With DFT-r2SCAN, we obtain for Ba1 O12 Sr3 Ti4 (I4mm, #107) a ρ of 5.34 g cm⁻³.

Calculations on Y5RhPt2 (Pbam) with DFT-r2SCAN yield a ΔEf of -0.9 eV per atom.

With DFT-r2SCAN, we obtain for Cl2 Cu2 O4 Sr3 (I4/mmm, #139) an energy above the hull (EAH) of 0.0 meV per atom, a cohesive energy per atom of 4.69 eV per atom and a ρ of 4.95 g cm⁻³.

With DFT-r2SCAN, we obtain for Mg5 Pd2 Sn4 (Pbam, #55) an average partial charge on magnesium by Bader partitioning of 1.56 e, an average partial charge on palladium by Bader partitioning of -1.70 e and an average partial charge on tin by Bader partitioning of -1.10 e.